{"formula": "low-density a-InGaZnO4 (ρ = 5.53 g/cm³)", "case": "O atom (bonded to 1 In, 1 Ga and 1 Zn; 2.96 Å from the defect) at interstitial H (charge -1; as H on metal; nearest metals Zn at 1.6 Å, Ga at 2.0 Å, Zn at 3.0 Å, Zn at 3.1 Å and In at 3.2 Å)", "xc": "HSE06 on r²SCAN geometries", "remark": "such values missed their lab check; a learned potential made the glass; usually not the lowest form at this charge", "¹⁷O NMR quadrupolar coupling parameter C_Q [MHz]": 5.20}